Simulation summary

rev-vdW-DF2 predicts that Pt in place of one Ta atom 3.3 Å below the N-terminated ε-TaN(10-11) surface has a Pt z-coordinate relative to the top atoms of the clean slab (positive towards vacuum) of -2.96 Å, a distance of Pt from the ideal lattice position of 0.47 Å, a r(Pt–nearest N) of 2.12 Å, a r(Pt–nearest Ta) of 2.59 Å, a Bader charge of the platinum atom of -0.23 e and a largest atomic displacement in the host lattice of 0.20 Å.